crystal, space group, system, theory, result
hexagonal RuO₃ (ruthenium oxide), P6₃22, Cl interstitial, DFT-r2SCAN, binding energy of one added Cl atom -2.68 eV; volume that one added Cl atom takes up 18.8 Å³; change of the cell's net moment with one Cl atom added 0.69 μB
rhombohedral Al1 As1 S1 Zn1, R3m, -, r²SCAN+rVV10, density 3.93 g/cm³; energy above competing phases 2 meV/atom; cohesive energy 3.67 eV/atom
tetragonal DyNbO₄, -, -, DFT-r2SCAN, density 7.17 g/cm³; energy above competing phases -111 meV/atom
ScCo3Si2, P6/mmm, "(11-21) surface, no spin", DFT-r2SCAN, work function 4.75 eV
tetragonal Ni₅Cu₂Sb (nickel copper antimonide), I4/mmm, -, DFT-r2SCAN, bulk modulus 192 GPa
Na2Sn(OH)6, R-3, -, DFT-HSE06, calculated band gap 5.45 eV
tetragonal intermetallic Fe₄Co, I4/mmm, -, DFT-r2SCAN, largest atomic moment 2.90 μB; magnetisation 2.52 T; size of the spin polarisation at Fermi level 38 %; lead of parallel spins over the best other order 150 meV per magnetic atom
orthorhombic Ti₃SnO₈ (titanium tin oxide), Cmmm, -, DFT-r2SCAN, density 4.99 g/cm³; energy above competing phases 35 meV/atom; cohesive energy 6.26 eV/atom